Calculations on SmCoO3 [Pnma] with r2SCAN+U yield a stiffness coefficient c44 of 104 GPa, a stiffness coefficient c55 of 133 GPa and a stiffness coefficient c66 of 119 GPa.